DFT results

## 4H-carborundum, pair made of a substitutional phosphorus impurity at the carbon site and a substitutional fluorine impurity at the carbon site, 4H polytype, charge +1, spin 1/2, on the quasi-cubic site of C and the quasi-cubic site of C, about C1 symmetry
PBEsol on HSE06 geometries results
net spin on all the C atoms: 0.28 electrons
net spin on all the F atoms: 0.05 electrons
net spin on all the P atoms: 0.02 electrons
net spin on all the Si atoms: 0.65 electrons

## carbon (space group Fd-3m, cubic), pair made of a substitutional tin atom and a substitutional magnesium atom, charge -1, spin 1/2, about C1 symmetry
PBEsol on HSE06 geometries results
net spin on all the C atoms: 0.98 electrons
net spin on all the Mg atoms: 0.02 electrons
net spin on all the Sn atoms: 0.01 electrons